Computed values

A (100) thin film of V₃C (roughly 8 Å in thickness, outermost V sites occupied by W) was studied in HSE06, where its density of states within about 0.2 eV of the Fermi level equals 0.379 states/eV per atom.
Within PBEsol, Co₂Pt₆Ni in Fmmm, orthorhombic is found to have a density of states within about 0.2 eV of the Fermi level of 0.960 states/eV per atom, a spin polarisation near the Fermi level of -44.81 %, a shear modulus (Hill average) of 113.1 GPa, a Young's modulus (Hill average) of 297.0 GPa, a largest spin moment on one atom of 2.028 μB and a Poisson's ratio (Hill average) of 0.313.
Within PBEsol, a (101) film of Mg3Zr4 (about 9 Å thick ({771} on the underlying cubic axes), with Cd for the outermost Mg) is found to have a density of states within about 0.2 eV of the Fermi level of 1.092 states/eV per atom.
The (111) surface of MgPt3 in Pm-3m (4.5 Å film) was studied in r2SCAN (remark: doubtful), where its density of states within about 0.2 eV of the Fermi level equals 0.855 states/eV per atom.
A (110) thin film of La₃RhAu (≈12-Å-thick layer with the outermost La substituted by Lu, indices in the ordered crystal's lattice basis) was studied in HSE12, where its density of states within about 0.2 eV of the Fermi level equals 0.739 states/eV per atom.
The (001) surface of Cu4MnTe4 in I-42m (17.7 Å film) was studied in r2SCAN, where its density of states within about 0.2 eV of the Fermi level equals 0.477 states/eV per atom, its spin polarisation near the Fermi level equals 27.26 % and its largest spin moment on one atom equals 3.936 μB.
A (112̄0) thin film of WMoGe₂ (roughly 10 Å in thickness, outermost Ge sites occupied by C) was studied in PBEsol, where its density of states within about 0.2 eV of the Fermi level equals 0.516 states/eV per atom.
The (111) facet of L12 TaRh₃ in Pm3̄m, cubic (slab thickness = 6.7 Å) was studied in r2SCAN+SOC, where its density of states within about 0.2 eV of the Fermi level equals 0.967 states/eV per atom.
Within r2SCAN, the (101) facet of rutile vanadium(IV) oxide in P4₂/mnm, tetragonal (slab thickness = 9.5 Å) is found to have a density of states within about 0.2 eV of the Fermi level of 0.271 states/eV per atom, a spin polarisation near the Fermi level of 100 % and a largest spin moment on one atom of 1.291 μB.
Within HSE06, the (0001) facet of Ru₄Rh in P3̄m1, trigonal (slab thickness = 21.3 Å) is found to have a density of states within about 0.2 eV of the Fermi level of 0.835 states/eV per atom.
The (112̄0) facet of BaIr in P6₃/mmc, hexagonal (slab thickness = 5.3 Å) was studied in HSE06 (remark: doubtful), where its density of states within about 0.2 eV of the Fermi level equals 0.414 states/eV per atom.
A (010) thin film of Nb₃Ru (slab thickness ca. 9 Å, Miller indices {110} referred to the underlying cubic lattice) was studied in SG4, where its density of states within about 0.2 eV of the Fermi level equals 0.852 states/eV per atom.
An isolated sheet of FeCoPI in Pmm2, orthorhombic (3-layer slab) was studied in r2SCAN, where its density of states within about 0.2 eV of the Fermi level equals 0.537 states/eV per atom.
Within GAM, the (110) facet of ScZrNi₂ in Fm3̄m, cubic (slab thickness = 6.7 Å) is found to have a density of states within about 0.2 eV of the Fermi level of 0.951 states/eV per atom.
The (112̄0) facet of Ta₃Ru₄Al in R3̄m, rhombohedral (slab thickness = 8.7 Å) was studied in r2SCAN+rVV10, where its density of states within about 0.2 eV of the Fermi level equals 0.489 states/eV per atom.
A (110) thin film of CaMgAuIn (≈12-Å-thick layer with the outermost In substituted by Cd, indices in the ordered crystal's lattice basis) was studied in optB88-vdW (remark: doubtful), where its density of states within about 0.2 eV of the Fermi level equals 0.582 states/eV per atom.
The (100) facet of MgYAl₄ in Immm, orthorhombic (slab thickness = 4.5 Å) was studied in HSE06, where its density of states within about 0.2 eV of the Fermi level equals 0.526 states/eV per atom.
Within PBEsol, a (100) thin film of TiAu (~14 Å thick) is found to have a density of states within about 0.2 eV of the Fermi level of 1.183 states/eV per atom, a spin polarisation near the Fermi level of 1.32 % and a largest spin moment on one atom of 0.752 μB.
The (001) facet of LaIrIn₄ in Pmma, orthorhombic (slab thickness = 7.4 Å) was studied in r2SCAN, where its density of states within about 0.2 eV of the Fermi level equals 0.636 states/eV per atom.
The (110) facet of Ti₂Mo₂Ru in I4/mmm, tetragonal (slab thickness = 4.4 Å) was studied in r2SCAN, where its density of states within about 0.2 eV of the Fermi level equals 1.143 states/eV per atom.
Within HSE06, the (101̄0) facet of Pt₃Pd in P6₃/mmc, hexagonal (slab thickness = 9.4 Å) (remark: doubtful) is found to have a density of states within about 0.2 eV of the Fermi level of 0.720 states/eV per atom.
Within r2SCAN, the (100) facet of U₂Ni₂Sn in P4/mbm, tetragonal (slab thickness = 6.7 Å) (remark: doubtful: this method may have relaxed the cell to another structure than the given one) is found to have a density of states within about 0.2 eV of the Fermi level of 1.149 states/eV per atom, a spin polarisation near the Fermi level of 38.75 % and a largest spin moment on one atom of 2.463 μB.
The (001) facet of scandium monosilicide in Pnma, orthorhombic (slab thickness = 7.9 Å) was studied in WC, where its density of states within about 0.2 eV of the Fermi level equals 0.883 states/eV per atom.
The (110) facet of Fe₅AlSi₄ in P4/mmm, tetragonal (slab thickness = 7.8 Å) was studied in HSE12s, where its density of states within about 0.2 eV of the Fermi level equals 0.210 states/eV per atom.
The (100) surface of FeNi4Al in C2/m (11.4 Å film) was studied in HSE06, where its density of states within about 0.2 eV of the Fermi level equals 0.291 states/eV per atom, its spin polarisation near the Fermi level equals -12.15 % and its largest spin moment on one atom equals 3.402 μB.
The (010) surface of CaNi2In2 in C2/m (6.0 Å film) was studied in r2SCAN, where its density of states within about 0.2 eV of the Fermi level equals 0.650 states/eV per atom.
Within r2SCAN, the (110) facet of Ti₃CrRu₄ in P4/mmm, tetragonal (slab thickness = 10.7 Å) is found to have a density of states within about 0.2 eV of the Fermi level of 0.759 states/eV per atom, a spin polarisation near the Fermi level of 20.99 % and a largest spin moment on one atom of 3.248 μB.
The (100) facet of Hf₅C₄N in C2/m, monoclinic (slab thickness = 14.1 Å) was studied in GAM, where its density of states within about 0.2 eV of the Fermi level equals 0.344 states/eV per atom.
Sc₃Zr in P6₃/mmc, hexagonal was studied in r2SCAN, where its density of states within about 0.2 eV of the Fermi level equals 1.762 states/eV per atom.
Within v2-sregTM, Y₂PdAs₂ in P6₃mc, hexagonal is found to have a density of states within about 0.2 eV of the Fermi level of 0.225 states/eV per atom.
Within v2-sregTM, Zr₂PdGa in P4/mmm, tetragonal is found to have a density of states within about 0.2 eV of the Fermi level of 0.706 states/eV per atom.
vanadium digermanide in I4/mmm, tetragonal was studied in HSEsol, where its density of states within about 0.2 eV of the Fermi level equals 0.318 states/eV per atom and its mean Fermi velocity equals 6.581 10⁵ m/s.